DFT results

HfZrCN (R3m), -2.4% biaxial strain in the (0001) plane by DFT-PBEsol => strain normal to the (0001) plane 1.558 %
GePt₂SiTi₂ (R3m), biaxial ε∥ = -0.8%, (0001) plane by DFT-PBE => strain normal to the (0001) plane 0.619 %
ordered Hg₀.₂₅Zn₀.₇₅S (P3m1), biaxial ε∥ = -1.5%, (0001) plane by DFT-PBE => strain normal to the (0001) plane 0.961 %
δ2-molybdenum mononitride, biaxial ε∥ = +2.25%, (0001) plane by DFT-PBEsol => strain normal to the (0001) plane -1.260 %
Al₂C₂Nb₃Ti (P3̄m1), biaxial ε∥ = +2%, (0001) plane by DFT-PBE => strain normal to the (0001) plane -1.475 %
MoSeTe₃W (P3m1), biaxial ε∥ = +2.4%, (0001) plane by rev-vdW-DF2 => strain normal to the (0001) plane -1.184 %
Al₃N₇Sc₄ (R3̄m), biaxial ε∥ = -1.5%, (0001) plane by DFT-r2SCAN => strain normal to the (0001) plane 0.529 %
SrCaMg4 (P63mc), -3% biaxial strain in the (0001) plane by DFT-PBEsol => strain normal to the (0001) plane 2.386 %